crystal; space group; case; functional; remark; result; experiment
MnGeO4; Pmn21; (010) surface; r2SCAN; -; E_vac − E_VBM 8.4 eV; -
ScTeSe; P-1; temperature: 600, bands: hse06, carriers: electrons, doping: 19; AMSET without the carriers' screening of phonons (r2SCAN's bands fitted to HSE06's, with spin-orbit coupling); -; "S (AMSET, ne = 10¹⁹ cm⁻³, T = 600 K) -409 μV/K; (S²σ)_max (n-type, T = 600 K, AMSET) 49.7 μW/(cm K²); (S²σ)_max along the best-performing axis (n-type, T = 600 K, AMSET) 145.6 μW/(cm K²); n-type power factor anisotropy at 600 K (AMSET, best-axis peak over worst-axis value at the same doping) 139.5; zT_max (n-type, 600 K, assumed κ_lat) 1.50"; -
Lu3GeB2AsO12; R3; temperature: 300; Boltzmann equation in PET-MAD, on a structure that the potential relaxed and DFT didn't; -; "isotropic average of the lattice thermal conductivity κl at 300 K from MLP-based BTE calculations 6.83 W/m-K; largest principal value of the lattice thermal conductivity tensor at 300 K (machine learning interatomic potential, phonon BTE) 7.51 W/m-K; lattice thermal conductivity along the least conductive direction at 300 K (BTE, machine-learned potential) 5.49 W/m-K; ratio of largest to smallest principal lattice thermal conductivity at 300 K from the phonon Boltzmann equation with a machine-learnt potential 1.37; orientation-averaged phonon thermal conductivity at 300 K excluding phonon-isotope scattering (BTE with MLIP force constants) 6.87 W/m-K; MLIP-BTE average phonon linewidth normalized by frequency at 300 K 1.24 %"; -
SnSi; P63mc; -; r2SCAN+rVV10; -; "density 4.52 g/cm3; energy relative to competing phases 160 meV per atom; atomisation energy per atom 3.96 eV atom⁻¹"; -
MgZr2N3; Cmmm; -; r2SCAN; -; calculated E_gap 0.0 eV; -
K2Cu2(SeO3)3; C2/m; -; r2SCAN+U; -; "density 4.21 g/cm3; energy relative to competing phases 0 meV per atom"; -
AgNO3; R3c; -; HSE06; -; calculated E_gap 3.5 eV; -
Au3NbTe4; P-3m1; -; r2SCAN+rVV10; -; mean atomic volume 25 Å^3/atom; -
LuY(BO3)2; R-3; -; r2SCAN0; -; mean atomic volume 11 Å^3/atom; -
SiAsS; P-1; -; HSE06; -; "calculated minimum vertical gap between the valence and conduction bands 2.53 eV; calculated Eg^SOC 1.94 eV"; -
NaPrFeAlO6; P21/m; -; r2SCANh; 4f levels left out; calculated E_gap 1.4 eV; -
CdZnInOF5; P21/c; -; r2SCAN+rVV10; -; "electron DOS mass 0.38 m_e; hole DOS mass 8.83 m_e; minimum energy separation to the next conduction band for states near the CBM 0.82 eV; electron effective mass in the lightest direction 0.37 m_e; maximum directional electron effective mass 0.39 m_e; splitting between the spin-up and spin-down conduction band minima 0.00 eV"; -
In3As2P; Cmc21; -; r2SCAN+rVV10; -; net magnetization 0.0 μB per atom; -
KGaO2; I-42d; -; r2SCAN; -; "density 3.88 g/cm3; energy relative to competing phases -125 meV per atom; atomisation energy per atom 4.36 eV atom⁻¹"; KGaO2 (Pbca): density = 3.78 g/cm³
Ni4SiB; Pnma; -; r2SCAN; -; "mean linear thermal expansion coefficient at 300 K within the full quasi-harmonic approximation (r2SCAN) 12.3 ppm/K; degree of cancellation of the positive thermal expansivity contribution by negative-γ phonon modes at T = 300 K (r2SCAN meta-GGA) 0.00 %"; -
Fe5AlS8; F-43m; -; r2SCAN; -; "frequency of the softest optical mode at the Brillouin-zone center 102 cm-1; frequency of the highest optical mode at q = 0 neglecting LO–TO splitting 426 cm-1"; -
Ba3MgTe2S3; P63/m; -; r2SCAN+rVV10; -; bulk elastic modulus 31 GPa; -
TeO2; Fdd2; -; HSE06+D3; -; ΔEf -1.0 eV atom⁻¹; TeO2 (P41212): formation enthalpy = -321.7 kJ/mol (298 K)
Sr2Hf2(O2)F10; C2/m; -; r2SCAN+rVV10; -; "density 6.00 g/cm3; energy relative to competing phases 89 meV per atom; atomisation energy per atom 5.84 eV atom⁻¹"; -
NaTa3N5; Cmcm; (043) surface; r2SCAN; -; work function 3.1 eV; -
Na2NiO2; Cmc21; -; r2SCAN+U; -; "density 3.91 g/cm3; energy relative to competing phases -17 meV per atom"; -
NaZrSe2; I41/amd; -; r2SCAN; -; bulk elastic modulus 66 GPa; -
NbMo2C2; R-3m; (01-15) surface; r2SCAN; -; surface energy γ 1.7 J m⁻²; -
3C-SiC; -; -; r2SCAN; -; "κ_lat along the a axis at 300 K from the phonon Boltzmann equation in r2SCAN 491.53 W/m-K; κ_lat,b (300 K, BTE, r2SCAN) 491.53 W/m-K; r2SCAN BTE lattice thermal conductivity along c at 300 K 491.53 W/m-K; phonon mean free path at 50% cumulative lattice thermal conductivity at 300 K (BTE, r2SCAN) 514.3 nm; average LTC at 300 K excluding isotope scattering, from r2SCAN Boltzmann transport calculations 571.80 W/m-K; four-phonon scattering rate of heat-carrying phonons normalized to their total rate at 300 K (Boltzmann equation, r2SCAN functional) 1.3 %"; thermal conductivity = 4.9 W/(cm K) (β), thermal conductivity = 490 W/(m K) (β (3C), single crystal, 300 K)